1. BiSbSe3, Mn substituting for Bi in a sheet, 14.3% Mn: PBE net magnetic moment of the simulation cell (spin only) 4 μB, largest on-site spin moment 3.727 μB
2. ordered SnS1.75Se0.25 (#160), point defect As_S (site 2 of 3), 1/14 substitution: PBE+D3 (remark: doubtful: the moment doesn't fit the electron count, so bands are partly filled on this k-mesh) net magnetic moment of the simulation cell (spin only) 0.775 μB, largest on-site spin moment 0.143 μB
3. AlPO4 (#82), point defect Pb_Al, biaxial ε_∥ = -1% on (001), doping level 1/8: LDA net magnetic moment of the simulation cell (spin only) 1 μB, largest on-site spin moment 0.195 μB
4. NbVO5 (#9), point defect Va_O (q = 0) (site 1 of 5), 28 atoms per supercell: PBE (remark: doubtful) net magnetic moment of the simulation cell (spin only) 1.999 μB, largest on-site spin moment 0.888 μB
5. SrWO4 (#15), point defect Nb_W, 1/4 substitution: LDA net magnetic moment of the simulation cell (spin only) 1 μB, largest on-site spin moment 0.145 μB
6. ordered In0.875Ga0.125N (#156), point defect Va_In (q = 0) (site 5 of 7), 48 atoms per supercell: SCAN (remark: doubtful: the moment doesn't fit the electron count, so bands are partly filled on this k-mesh) net magnetic moment of the simulation cell (spin only) 3.108 μB, largest on-site spin moment 0.550 μB
7. InGa5N6 (#8), point defect Va_Ga (q = 0) (site 5 of 5), 36 atoms per supercell: PBEsol net magnetic moment of the simulation cell (spin only) 2.998 μB, largest on-site spin moment 0.428 μB
8. rutile-type SiO2, point defect Va_Si (q = 0), (001)-oriented, in-plane biaxial strain of -3.6%, supercell size 24 atoms: r2SCAN net magnetic moment of the simulation cell (spin only) 3.967 μB, largest on-site spin moment 0.566 μB
9. ordered HfGe0.5Si0.5O4 (#82), point defect Ta_Hf (site 2 of 2), 1/4 substitution: revPBE net magnetic moment of the simulation cell (spin only) 1 μB, largest on-site spin moment 0.713 μB
10. ordered W0.5Mo0.5S2 (#187), point defect Va_Mo (q = 0), 24 atoms per supercell: PBE net magnetic moment of the simulation cell (spin only) 0.000 μB, largest on-site spin moment 0.000 μB
11. MgCoGeO4 (#74), point defect Al_Ge, 1/4 substitution: PBEsol (remark: doubtful) net magnetic moment of the simulation cell (spin only) 0.000 μB, largest on-site spin moment 2.427 μB
12. hexagonal Li3P (P63/mmc), S substituting for P, 1 in 6: PBE (remark: doubtful: the moment doesn't fit the electron count, so bands are partly filled on this k-mesh) net magnetic moment of the simulation cell (spin only) 0.851 μB, largest on-site spin moment 0.006 μB
13. KIF4 (#69), point defect Te_I, 1/4 substitution: SCAN net magnetic moment of the simulation cell (spin only) 1 μB, largest on-site spin moment 0.472 μB
14. Mg3ZnTe4 (P-43m), I substituting for Te, 1 in 16: r2SCAN (remark: doubtful) net magnetic moment of the simulation cell (spin only) 0.249 μB, largest on-site spin moment 0.038 μB
15. PbFCl-type BaFI, point defect Va_I (q = 0), 24 atoms per supercell: PBEsol net magnetic moment of the simulation cell (spin only) 1 μB, largest on-site spin moment 0.014 μB
16. K2NiF4-type Rb2MgF4 (#139), point defect Na_Mg, 1/5 substitution: PBEsol net magnetic moment of the simulation cell (spin only) 1 μB, largest on-site spin moment 0.119 μB
17. WMoO6 (P4mm), N substituting for O (next to 1 W), 1 in 24: PBEsol net magnetic moment of the simulation cell (spin only) 1 μB, largest on-site spin moment 0.362 μB
18. Mg3SSeTe (#156), point defect Sb_Mg (next to 1 S and 3 Se), 1/12 substitution: PBE (remark: doubtful: the moment doesn't fit the electron count, so bands are partly filled on this k-mesh) net magnetic moment of the simulation cell (spin only) 0.776 μB, largest on-site spin moment 0.195 μB
19. Cu6Hg3As4S12 (#146), point defect Va_As (q = 0) (site 2 of 2), 25 atoms per supercell: r2SCAN (remark: doubtful) net magnetic moment of the simulation cell (spin only) 0.232 μB, largest on-site spin moment 0.021 μB
20. GeSSe, point defect Va_Se (q = 0) in a sheet, biaxial strain ε_∥ = -1%, cell size 36 atoms: HSE06 (remark: doubtful) net magnetic moment of the simulation cell (spin only) 0.000 μB
21. ordered Ge0.5Si0.5O2 (#109), point defect B_Ge, 1/6 substitution: LDA (remark: doubtful) net magnetic moment of the simulation cell (spin only) 0.202 μB, largest on-site spin moment 0.057 μB
22. ordered Hf0.75Ti0.25O2 (#121), point defect Va_Hf (q = 0) (4-fold site), 24 atoms per supercell: PBEsol (remark: doubtful: the moment doesn't fit the electron count, so bands are partly filled on this k-mesh) net magnetic moment of the simulation cell (spin only) 0.518 μB, largest on-site spin moment 0.134 μB
23. ordered Ge1.5Si1.5N4 (#5), point defect O_N (site 1 of 4), 12.5% O doping: r2SCAN (remark: doubtful) net magnetic moment of the simulation cell (spin only) 0.984 μB
24. K3Au3Sb2 (#166), point defect Cd_Au, 1/12 substitution: PBE (remark: doubtful) net magnetic moment of the simulation cell (spin only) 0.185 μB, largest on-site spin moment 0.008 μB
25. BN (#119), point defect C_N, biaxial ε_∥ = -2% on (001), doping level 1/16: rSCAN (remark: doubtful) net magnetic moment of the simulation cell (spin only) 0.153 μB, largest on-site spin moment 0.019 μB
26. 8H-SiC (P63mc), B substituting for C (site 3 of 4), 12.5% B: PBEsol (remark: doubtful) net magnetic moment of the simulation cell (spin only) 0.117 μB, largest on-site spin moment 0.043 μB
27. ordered In0.75Al0.25P (#25), point defect Va_Al (q = 0), 32 atoms per supercell: PBE (remark: doubtful: the moment doesn't fit the electron count, so bands are partly filled on this k-mesh) net magnetic moment of the simulation cell (spin only) 1.889 μB, largest on-site spin moment 0.194 μB
28. zinc-blende InAs (F-43m), neutral As vacancy, 32-atom cell: HSE06+D4 (remark: doubtful) net magnetic moment of the simulation cell (spin only) 1 μB
29. CoV2O6 (#12), point defect F_i (q = 0), 27 atoms per supercell: PBE+rVV10L+U net magnetic moment of the simulation cell (spin only) 10 μB, largest on-site spin moment 3.175 μB
30. InGaAlP3 (#156), point defect Si_Al (site 1 of 2), 1/6 substitution: LDA (remark: doubtful) net magnetic moment of the simulation cell (spin only) 0.367 μB, largest on-site spin moment 0.091 μB
31. cubic BaCl2, point defect Va_Ba (q = 0), 24 atoms per supercell: PBE net magnetic moment of the simulation cell (spin only) 2 μB, largest on-site spin moment 0.088 μB
32. TiSn3S8 (#166), point defect Bi_Sn, 1/6 substitution: PBEsol (remark: doubtful) net magnetic moment of the simulation cell (spin only) 0.366 μB, largest on-site spin moment 0.036 μB